Calculations on Si<sub>3</sub>Ge (space group P-4m2) with 12.5% of the Ge atoms replaced by Ga (1.5×10²¹ cm⁻³) (ordered alloy, periodic array of neutral dopants, at the undoped r2SCAN lattice, no spin-orbit coupling) with TASK on r²SCAN geometries (remark: not checked against measurements) yield a doped-to-undoped band velocity ratio at the Fermi surface, corrected for supercell band folding of 1, a band-unfolding weight on the Fermi surface of 85 %, a fraction of the band's weight on gallium at the Fermi surface of 9.2 % and a projected weight of the undoped band on the atom to be replaced, at the Fermi surface of 4.3 %.
Calculations on polar o-Hf<sub>0.5</sub>Zr<sub>0.5</sub>O<sub>2</sub> with 6.25% of the cations replaced by Si ((111) film at 0% biaxial strain, one quasi-random Hf15Zr15Si2O64 cell, uniform polarization reversal with the polar and spacer layers swapping roles) with r²SCAN+rVV10 (remark: another path to the same state is lower) yield a transition-state cell volume normalized per cation site of 34.56 Å³ and a theoretical band gap (at the transition state) of 4.97 eV.
Calculations on the transition state for gas-phase ligand exchange between HfCl<sub>4</sub> and SiH<sub>2</sub>Cl<sub>2</sub> to give HfHCl<sub>3</sub> and SiHCl<sub>3</sub> (singlet path, step 1 of 2) with ωB97X-D3(BJ) yield a Si-Cl bond distance (bond that forms during the reaction) of 2.30 angstrom and a MBO of the Si–Cl bond that forms in the reaction of 0.74.
With rev-vdW-DF2, we obtain for the surface reaction CH<sub>3</sub>OH* + O* ⟶ CH<sub>3</sub>O* + OH* on the Ru(10-15) slab (remark: this method missed its lab check; the barrier may be too low, as DFT didn't follow the whole path) a reaction barrier referenced to the separately adsorbed reactants of 0.45 eV.
With DFT-r2SCAN, we obtain for a vacant N site near the interface of Si<sub>3</sub>N<sub>4</sub> on both polar faces of GaN (5.1 Å into the amorphous Si3N4 from interface 1, the Ga face, (0001), of GaN against Si3N4, at a site bonded to 3 Si, Fermi level at the VBM of GaN, against N2 molecules) (remark: one site in one model; includes a wider rearrangement of the stack; not checked against measurements) a defect formation energy E<sub>f</sub> for q = +1 of -2.23 eV, a defect formation energy E<sub>f</sub> for q = 0 of -0.28 eV and a defect formation energy E<sub>f</sub> for q = -1 of 2.11 eV.
With r²SCAN+rVV10//rev-vdW-DF2, we obtain for the reaction SiClF2* → SiClF* + F* on Si-terminated C49-TiSi2(021) (axes a < c < b) (remark: not checked against measurements) a reaction energy with each species adsorbed separately of -0.01 eV.
Calculations on the reaction SiH2I* → SiHI* + H* on Si-terminated tetragonal WSi2(112) with harmonic transition-state theory on optB88-vdW//rev-vdW-DF2 (remark: the same calculation in rev-vdW-DF2 missed its lab check on barriers) yield a log10(k<sub>f</sub>/s⁻¹) at 200 °C of 6.9, a log10(k<sub>f</sub>/s⁻¹) at 300 °C of 7.8, a log10(k<sub>f</sub>/s⁻¹) at 400 °C of 8.4 and a log10 k<sub>b</sub> (s⁻¹ per site, unit coverages) at 300 °C of 5.0.
Calculations on the reaction HfI4 → HfI3* + I* on amorphous TiO<sub>2</sub> surface with an OH density of 4.1 nm⁻² (1.46 nm² cell, gas at 10 Pa) with transition-state theory on HSE06-D3(BJ)//r²SCAN+rVV10 (remark: r2SCAN+rVV10 missed its lab check on sticking probabilities; one patch of a glass that a learned potential made; other bonds change too; the product can fall back, so it assumes a further step that takes 1 s; with estimated vibrations) yield a log10 of the net rate per site in s⁻¹ at 150 °C, for this reaction in the absence of competing ones of -8.4, a log10 of the net rate per site in s⁻¹ at 250 °C, for this reaction in the absence of competing ones of -6.9, a log10 of the net rate per site in s⁻¹ at 350 °C, for this reaction in the absence of competing ones of -5.9 and a log10 of the net rate per site in s⁻¹ at 450 °C, for this reaction in the absence of competing ones of -5.2.